Simulation summary

Within PBEsol, the (1 0 0) surface of gallium aluminum phosphide (Ga2AlP3) in Imm2, #44 (slab thickness = 3.9 Å) is found to have a conduction band minimum below the vacuum level of 3.8 eV.